formula; system; functional; remark; log10 of the ratio of the uptake rate on W(110) to that on SiO2 at 250 °C; log10 of the ratio of the uptake rate on W(110) to that on SiO2 at 400 °C; log10 of the ratio of the uptake rate on W(110) to that on SiO2 at 550 °C
clean W(110) vs. amorphous SiO2 with 4.1 OH/nm²; "initial uptake of TaCl5 after the inhibitor aniline (100 Pa; a full layer wherever it stays), 10 Pa precursor partial pressure"; transition-state theory on r²SCAN+rVV10 (no better than guessing on published processes); "this method missed its lab check on sticking probabilities; first steps on ideal surfaces, not a film's selectivity; one patch of a glass that a learned potential made; the slab has a lower form; this approach missed its lab check on selectivity; uptake on W(110) may be too high"; 0.0; 0.2; 0.4